DFT results

We ran PBE on potassium bismuth arsenide (K3Bi4As3) [P-3] and found that its volume is 43.8 Å³/atom.
When V2ReRu intermetallic [Fm-3m] is calculated with r2SCAN, the density is 11.89 g/cm³, the energy above competing phases is 12 meV/atom, the cohesive energy is 6.16 eV/atom and the states at Fermi level is 0.76 per eV per atom.
We ran HSE06 on AlOCl [Pmmn] and found that its computed least direct gap is 7.45 eV.
We ran r²SCAN+U on manganese rhenium technetium oxide (Mn2ReTcO6) [R3] and found that its formation energy is -1.80 eV/atom.